According to SevenNet-l3i5 (machine-learned potential), Sn2Ge5Se7 (C2/m) (-3% uniaxial strain along [001], other dimensions held) has a strain energy per atom of 5.265 meV/atom and a tension-positive uniaxial stress of -2.321 GPa. According to PET-OMAD-S (machine-learned potential), LiCuCl2 (Pmn21) has a minimum optical phonon frequency ω_min at the Γ point (imaginary modes negative) of 36.31 cm^-1. At the GGA-PBE level, TiMoRu2 (P4/mmm) shows a minimum optical phonon frequency ω_min at the Γ point (imaginary modes negative) of 127.0 cm^-1. At the rSCAN level, Ge3Sn3N8 (R-3m) (+2% biaxial strain in the (11-20) plane, other dimensions held) shows a calculated energy gap of 0.58 eV. At the SevenNet-l3i5 (machine-learned potential) level, WGaN2 (P6_3/mmc) shows a K0 of 450 GPa. According to PET-OMat-S (machine-learned potential), Ti2ZrHf3N6 (P-1) has a minimum optical phonon frequency ω_min at the Γ point (imaginary modes negative) of 105.1 cm^-1. At the GGA-PBE level, ZrGeSi4N8 (Pm) (-3.6% biaxial strain in the (001) plane, other dimensions held) shows an average distance from each atom to its closest neighbor of 1.739 Å, a shortest N–neighbor distance in the first coordination shell of 1.682 Å and a maximum distance from N to its first-shell neighbors of 1.853 Å. According to r²SCAN, VZrN2 (R-3m) has an E_f of -1.52 eV/atom. In the lab, ZnSnAs2 (chalcopyrite, I-42d) shows a density of 5.53 g/cm³ (pycnometric). At the GGA-PBEsol level, ZnSnAs2 (P-4m2) shows a theoretical density of 5.534 g cm⁻³, an average distance from each atom to its closest neighbor of 2.492 Å, a cell parameter a of 4.157 Å, a cell length c of 5.799 Å and a minimum pair distance r_min around Sn sites of 2.629 Å. According to PBEsol+U, a sheet of Sn3ZnO4 has a hole effective mass (harmonic mean over directions) of 4.906 m_0. At the rev-vdW-DF2 level, Ge2InGaTe5 (P3m1) (+2% biaxial strain in the (0001) plane, other dimensions held) shows an average distance from each atom to its closest neighbor of 2.915 Å, a shortest Ge–neighbor distance in the first coordination shell of 2.934 Å and a maximum distance from Ge to its first-shell neighbors of 3.051 Å. According to GGA-PBEsol, Hf2InLiO6 (Pmm2) has an electron effective mass of 0.54 m_0.